According to HSE06 ΔSCF, a Si atom (bonded to 3 Si at 2.35 to 2.52 Å; 2.1 Å from the defect's centre; 8.6 Å into the Si from the interface) at a Si vacancy (charge 0; 7.6 Å into the Si from the interface) in a stack of SiO2 on Si(001) under 1.5% in-plane biaxial tension (remark: atoms' shifts narrowly missed their lab check; one small model of the interface; the frozen core made Si's shifts 12% too large in test molecules) has a Si 2p core-level shift relative to the same atom in the defect-free structure of 0.24 eV. According to ωB97M-V//r²SCAN+rVV10, the ligand transfer F* + Al(CH3)3 → CH3* + AlF(CH3)2, which hands CH3 to a top Zr atom (originally bonded to 6 F; already with 1 CH3 in place of as many F) on β-ZrF4 (100) surface (in-plane supercell area: 1.54 nm2) (remark: r2SCAN+rVV10 missed its lab check on barriers; a lower path may exist; a more strongly bound state lies off this path; the product has a lower form) has an overall barrier including desorption (largest rise from any state to a later one) of 2.00 eV. At the ωB97X-D3(BJ) level, the gas-phase conversion of RuF5 to Ru(CH3CH2O)F4 via protonolysis by CH3CH2OH with release of HF shows an interatomic distance R(Ru-O) of the newly created bond in the first product of 1.79 Å, a MBO of the newly formed Ru–O bond in product 1 of 1.19, a Ru Hirshfeld charge (first product) of 0.96 e, a length of the newly formed H–F bond in the second product of 0.93 Å and a Mayer bond index for the H-F bond formed in the second product of 0.97. At the PBEsol on rescaled r²SCAN geometries level, a free-standing 1.14 nm thick (001) film of TaP (I41md) (8 atomic layers, unlike faces with the top one Ta-terminated, with 9 N atoms/nm² adsorbed in an ordered layer on the top face) shows a N(EF) per atom of the conductor of 0.380 states/(eV atom). According to LAK on r²SCAN geometries, an O atom (bonded to 4 Zn; 3.46 Å from the defect) at an O vacancy holding one H (charge -1; as H on metal; the missing O was bonded to 1 In and 3 Zn; nearest metals Zn at 1.9 Å, Zn at 2.1 Å, Zn at 2.1 Å, In at 2.2 Å and Zn at 3.1 Å) in amorphous In-Zn-O with In:Zn = 1:3 (remark: such values missed their lab check; a learned potential made the glass; it may ionize in a larger cell; metals trap two of the electrons, and in HSE06 such forms are almost never as stable as charge +1) has a ¹⁷O quadrupolar coupling constant C_Q of -3.44 MHz. According to r²SCAN, an O atom (bonded to 4 In; 2.61 Å from the defect) at interstitial H (charge -1; as H on metal; nearest metals In at 1.8 Å, In at 2.2 Å, In at 2.8 Å, In at 3.0 Å and In at 3.3 Å) in amorphous In-Zn-O with In:Zn = 5:1 (remark: such values missed their lab check; a learned potential made the glass; the structure isn't a minimum in HSE06; usually not the lowest form at this charge) has a ¹⁷O quadrupolar coupling constant C_Q of 3.15 MHz and a ηQ of 0.40. At the rev-vdW-DF2 level, AlH(CH3) adsorbed on Al/Sc-terminated Al3Sc(111) precovered with 2.5 (MeCp) per nm² (2.03 nm² cell) (remark: the surface itself rearranges; may include a further rebuilding of the surface) shows a net Bader charge of the adsorbate of -0.26 e, a work function shift upon adsorption of 0.06 eV and a largest harmonic frequency of the adsorbed species of 3025 cm^-1. At the transition-state theory on ωB97M-V//r²SCAN+rVV10 level, the ligand transfer F* + SOCl2 → Cl* + SOFCl, which hands Cl to the added Al atom (originally bonded to 5 F) on AlF3/α-AlF3(01-12) with one AlF3 unit added (in-plane supercell area: 1.92 nm2) (remark: r2SCAN+rVV10 missed its lab check on barriers; a lower path may exist; the barrier may be largely the molecule's release from another site) shows a log10 of the rate in s⁻¹ at which a free site reacts over the barrier with the gas at 1 Torr, 350 °C of -8.1, a log10(k/s⁻¹) from the adsorbed state at 150 °C of -17.9, a log10(k/s⁻¹) from the adsorbed state at 250 °C of -11.9 and a log10(k/s⁻¹) from the adsorbed state at 350 °C of -7.9. At the r²SCAN level, an O atom (bonded to 4 In; 3.51 Å from the defect) at an O vacancy holding two H (charge +2; as one H on metal and a hydroxyl; the missing O was bonded to 4 In; nearest metals In at 2.0 Å, In at 2.3 Å, In at 2.4 Å, In at 2.9 Å and In at 4.0 Å) in amorphous In2O3 (remark: not checked against measurements; a learned potential made the glass; without the cell's charged background, about 0.2 eV higher per unit of positive charge; with the core hole its sign may differ) shows a ΔEB(O 1s, initial state) with respect to the pristine-film O average of -0.07 eV and an initial-state O 1s core-level binding energy shift relative to the same atom in the defect-free structure of 0.08 eV. According to PBEsol, the band of the C-C stretch of CH bonded to two C (mixed with the bend of CH bonded to two C; the 3rd highest in wavenumber of 4 such; one mode per cell) at the reacting site after the step O-H* + SiPh(OMe)3 → O-SiPh(OMe)2* + MeOH on OH-terminated α-cristobalite SiO2(101) with 4.9 single Si-OH groups per nm² (slab model with a cell area of 1.6 nm²) (remark: such values missed their lab check in r2SCAN+rVV10; another conformer than in r2SCAN+rVV10; the product may have lower forms) has a harmonic vibrational wavenumber ν̃ of 1283 cm^-1. According to r²SCAN+rVV10//rev-vdW-DF2, the dissociation of adsorbed HCOOH into adsorbed CHOH and O on CO-precovered Ir(111) (3.9 CO per nm²) (periodic surface cell of 1.03 square nanometres) (remark: not checked against measurements) has a reaction energy for separately adsorbed reactants and products of 0.28 eV. At the r²SCAN level, an O atom (bonded to 1 In and 3 Zn; 2.44 Å from the defect) at an O vacancy with one H 2.2 Å away (charge -1; as H on metal; the missing O was bonded to 4 Zn; the metals nearest to the vacant site are Zn at 1.6 Å, Zn at 1.6 Å, Zn at 1.9 Å, Zn at 2.3 Å and Zn at 3.4 Å) in amorphous In-Zn-O with In:Zn = 1:5 (remark: not checked against measurements; a learned potential made the glass; it may ionize in a larger cell; metals trap two of the electrons, and in HSE06 such forms are almost never as stable as charge +1; without the cell's charged background, about 0.2 eV higher per unit of positive charge; with the core hole its sign may differ) shows a ΔEB(O 1s, initial state) with respect to the pristine-film O average of -0.35 eV and an initial-state O 1s core-level binding energy shift relative to the same atom in the defect-free structure of -0.18 eV. According to optB88-vdW//rev-vdW-DF2, atomic Cl adsorbed on Si-terminated PtSi(011) (axes b < a < c) precovered with 3.8 CH2CHCH2 per nm² (1.58 nm² cell) (remark: the same calculation in rev-vdW-DF2 missed its lab check on clean surfaces) has a surface binding energy of the adsorbate, Eb (negative if bound) of -3.73 eV and an adsorption energy penalty vs. the clean surface (positive = weaker binding) of 0.06 eV. At the r²SCAN level, C substituting for N adjacent to C substituting for N in wurtzite AlN (in the q = 0 charge state) shows a Bader charge of one Al atom 1.5 Å from the defect center of 2.34 e, a Bader charge of one Al atom 2.0 Å from the defect center of 2.38 e, a q_Bader(Al) averaged over 2 atoms 2.5 Å from the defect center of 2.37 e, a q_Bader(N) averaged over 2 atoms 2.8 Å from the defect center of -2.40 e, a q_Bader(N) averaged over 2 atoms 2.9 Å from the defect center of -2.40 e and a q_Bader(Al) averaged over 2 atoms 2.9 Å from the defect center of 2.37 e. At the r²SCAN level, heavily thallium-doped 3C-SiC (F-43m) with 1.56% carbon-site substitution (7.6×10²⁰ cm⁻³) (neutral dopants arranged periodically, fixed undoped r2SCAN cell, without spin-orbit interaction) (remark: not checked against measurements; its carriers are neither clearly free nor bound) shows a percentage contribution of thallium to the conduction band minimum (CBM) of 2.1 % and a CBM spin splitting (minority − majority) of 0.008 eV. According to r²SCAN+rVV10 with HSE06 band edges, an interstitial Ru atom in BiSbTe3 (#10) (ordered alloy) (remark: a lower state may be missing; a charge may not be stable; this method missed its lab check) has a lowest value of q among the stable charge states of -2 e. According to r²SCAN + T-matrix and Boltzmann transport, substitutional Bi in diamond (C) (uncharged, spin moment 1 μB per defect, 1e20 defects per cm³) (remark: this method missed its lab check; leaves out scattering by the defect's spin or reorientation) has an average mass-only phonon-defect scattering rate at 4 THz of 44 ns⁻¹, an average mass-only phonon-defect scattering rate at 6 THz of 1500 ns⁻¹, an average mass-only phonon-defect scattering rate at 8 THz of 180 ns⁻¹, an average mass-only phonon-defect scattering rate at 12 THz of 70 ns⁻¹, an average mass-only phonon-defect scattering rate at 16 THz of 53 ns⁻¹ and an average mass-only phonon-defect scattering rate at 24 THz of 76 ns⁻¹. According to rev-vdW-DF2, the sublimation Hf2(thd)2(OiPr)6(s) → Hf2(thd)2(OiPr)6(g) (molecular crystal, space group P-1, 1 formula unit per primitive cell, idealized ordered version of a disordered crystal) (remark: this method missed its lab check on differences between like compounds; probably too high, as the crystal has no thermal expansion or disorder; a very soft mode may overstate the entropy and pressure) has a ΔS_subl (T = 298 K, P = 1 bar) of 314 J/(mol K). According to ωB97M-V/SMD//B3LYP-D4, the aqueous cleavage of the Sc-O bond of ScF2(H2O)-OSc(OH)2(H2O) (a cluster model of Sc2O3) by H2O2 (keeping its O-O bond) (3 further explicit waters, etchant at 1 mol/L, a path on which the metal first binds the new group) (remark: this method missed its lab check; the change with temperature is unreliable; the metal has fewer neighbors than in many solids, so may react far more easily than its film; the metal may hold too few waters; ωB97M-V's barriers on metals are below measured ones; forms with a further bridge, which can be much lower, were left out) has a Gibbs energy of activation at 80 °C taken as the largest increase from the reactants or any preceding minimum of 51.4 kJ/mol and a lg(k/s⁻¹) per bond from Eyring theory at 80 °C and c(etchant) = 1 mol/L of 5.3. At the harmonic transition-state theory on r²SCAN+rVV10//rev-vdW-DF2 level, H2* → 2 H* on Si-terminated WSi2(112) (tetragonal phase) at 9.6 Cl nm⁻² precoverage (periodic surface cell of 1.24 square nanometres) (remark: the same calculation in rev-vdW-DF2 missed its lab check on clean surfaces' barriers; the surface itself rearranges; the layer rearranges into a lower form than its reference; the barrier may be far too high, as the path may not begin at the reactant's lowest pose; the saddle has no imaginary mode on a rigid slab; counts from the reactant's rearranged layer; the search may have missed a lower arrangement of the layer; may include a further rebuilding of the surface; DFT didn't follow the whole path) shows a log10 of the reverse rate constant in s⁻¹ at 300 °C, per site at unit coverages of 5.5. At the transition-state theory on RPBE//r²SCAN+rVV10 level, the reaction O-ZnMe* + H2O → O-Zn(OH)* + CH4 (co-reactant's ligand exchange; following O-H* + ZnMe2 → O-ZnMe* + CH4; the grafted Zn is bonded to one O and one OH of the surface) on rutile SnO2(110), hydroxylated with 4.7 terminal OH/nm² and 4.7 bridging OH/nm² (1.29 nm² simulation cell) (remark: r2SCAN+rVV10 missed its lab check on barriers; sensitive to the slab's thickness) shows a decadic logarithm of the rate per available site in 1/s, from the gas phase over the barrier, at 1 Torr and 100 °C of -11.1, a decadic logarithm of the rate per available site in 1/s, from the gas phase over the barrier, at 1 Torr and 200 °C of -8.6, a decadic logarithm of the rate per available site in 1/s, from the gas phase over the barrier, at 1 Torr and 300 °C of -7.0, a decadic logarithm of the rate per available site in 1/s, from the gas phase over the barrier, at 1 Torr and 400 °C of -5.8, a log10(k/s⁻¹) from the adsorbed state at 100 °C of -2.2 and a log10(k/s⁻¹) from the adsorbed state at 200 °C of 0.8. At the transition-state theory on PBEsol with r²SCAN+rVV10's prefactor level, a single Pt atom adsorbed on Mo(211) (remark: the same calculation in r2SCAN+rVV10 missed its lab check on barriers) shows a per-path rate constant for hopping in the direction with the second-lowest barrier at 25 °C of 2.2e-10 s⁻¹, a per-path rate constant for hopping in the direction with the second-lowest barrier at 100 °C of 5.1e-06 s⁻¹, a per-path rate constant for hopping in the direction with the second-lowest barrier at 250 °C of 0.49 s⁻¹ and a per-path rate constant for hopping in the direction with the second-lowest barrier at 400 °C of 280 s⁻¹. According to RPBE//rev-vdW-DF2, Al(EtCp)Cl2 adsorbed on Al-terminated Ni2Al3(10-11) (remark: the same calculation in rev-vdW-DF2 missed its lab check) has a surface binding energy of the adsorbate, Eb (negative if bound) of -1.27 eV and an E_f (vs. Al(s), CH4(g), HCl(g), H2(g)) of 4.64 eV. According to r²SCAN+rVV10, a Pd(001) top electrode / P4mm BaTiO3(001) / SrO-terminated SrRuO3(001) bottom electrode stack under short-circuit conditions (17 cation planes thick, ending in TiO2, cubic perovskite SrRuO3 and fcc Pd strained to fit the film, abrupt single-domain model, polarized away from the top interface, at the interface that the polarization points away from) (remark: not checked against measurements) has an interface distance d from the film's terminal cations to the electrode's first atomic layer of 2.21 Å, a buckling of the first electrode layer of 0.00 Å, a Q_Bader/A of the electrode's nearer half of 0.73 e/nm², a mean Bader charge on the outermost oxygen atoms of the film of -1.18 e and a maximum height of the film's O atoms above its outermost cation plane of 0.09 Å.